DFT results

| compound | symmetry | system | functional | phonon frequency below which 50% of the heat is carried [cm-1] | phonon frequency below which 90% of the heat is carried [cm-1] |
|---|---|---|---|---|---|
| K$_3$SbS$_3$ | No. 198 | T/K = 300 | r2SCAN+rVV10 | 26 | 71 |
| NiPtS4 | P2/m | at 600 K | r2SCAN+rVV10 | 79 | 148 |
| Gd$_3$SbO$_3$ | No. 12 | T/K = 600 | r2SCAN | 46 | 151 |
| CaPo | Fm-3m | at 600 K | r2SCAN+rVV10 | 43 | 67 |
| BaNb7O9 | P4/mmm | at 300 K | r2SCAN | 132 | 302 |
| Al$_2$Ag$_2$TeS$_3$ | No. 5 | T/K = 300 | r2SCAN | 30 | 287 |
| Y2CF2 | P-3m1 | at 300 K | r2SCAN | 90 | 219 |
| TiHfSi$_2$O$_8$ | No. 119 | T/K = 600 | r2SCAN | 102 | 365 |
| orthorhombic V$_2$O$_5$ | No. 59 | T/K = 300 | r2SCAN+rVV10 | 93 | 358 |
| Li$_3$ScB$_2$O$_6$ | No. 14 | T/K = 300 | r2SCAN | 82 | 186 |
| GdCsTe$_4$ | No. 125 | T/K = 300 | r2SCAN+rVV10 | 28 | 68 |
| FeCa$_5$O$_6$ | No. 12 | T/K = 600 | r2SCAN+U | 71 | 324 |
| TaLi$_5$O$_5$ | No. 15 | T/K = 300 | r2SCAN | 60 | 198 |
| AlSbO$_3$ | No. 148 | T/K = 300 | r2SCAN+rVV10 | 52 | 190 |
| PtBa$_3$Se$_2$ | No. 71 | T/K = 300 | r2SCAN+rVV10 | 41 | 93 |
| RuFeO$_4$ | No. 14 | T/K = 600 | r2SCAN+U | 88 | 216 |
| KCuHfSe2S | Cmcm | at 300 K | r2SCAN | 50 | 113 |
| olivine-type Ca$_2$SiSe$_4$ | - | T/K = 600 | r2SCAN+rVV10 | 35 | 110 |
| vacancy-ordered double perovskite PtCs$_2$Br$_6$ | - | T/K = 300 | r2SCAN+rVV10 | 26 | 45 |
| BaPtH4 | Immm | at 300 K | r2SCAN | 52 | 89 |
| V$_2$MnTeO$_7$ | No. 2 | T/K = 300 | r2SCAN+U | 48 | 132 |
| kesterite SnZnCu$_2$Se$_4$ | - | T/K = 300 | r2SCAN | 26 | 69 |
| SrBiO3 | P21/c | at 300 K | r2SCAN | 45 | 294 |
| In2Te2S | Imm2 | at 600 K | r2SCAN+rVV10 | 30 | 59 |